First-principles data

LaZrTaO6 (P-31c), on the lattice of LaTiTaO6
functional: r2SCAN
remark: without LO-TO splitting
highest zone-center phonon frequency: 785 cm⁻¹

In$_{4}$N$_{3}$Sb (R3m, rhombohedral)
functional: PET-MAD-S 1.6 (machine-learned potential)
remark: without LO-TO splitting
highest zone-center phonon frequency: 598 cm⁻¹

ordered In$_{0.2}$Al$_{0.8}$N (R$\bar{3}$m, rhombohedral), ε$_{biax}$ = +0.8% in the (0001) plane
functional: PBEsol
remark: without LO-TO splitting
highest zone-center phonon frequency: 772 cm⁻¹

cesium calcium iodide (Cmcm, orthorhombic), using the CsPbI$_{3}$ cell parameters
functional: PET-OMat-S (machine-learned potential)
remark: without LO-TO splitting
highest zone-center phonon frequency: 160 cm⁻¹

ordered In₀.₂₅Ga₀.₂₅Al₀.₅P (#111)
functional: PBEsol
remark: without LO-TO splitting
highest zone-center phonon frequency: 423 cm⁻¹

dimolybdenum nitride (P$\bar{3}$1m, trigonal)
functional: PET-MAD-S 1.6 (machine-learned potential)
remark: without LO-TO splitting
highest zone-center phonon frequency: 621 cm⁻¹

Co6ZnGaGe4 (P6/mmm)
functional: PBEsol
remark: without LO-TO splitting
highest zone-center phonon frequency: 384 cm⁻¹

BaLa$_{2}$Ir (R3m, rhombohedral)
functional: PBEsol
remark: without LO-TO splitting
highest zone-center phonon frequency: 137 cm⁻¹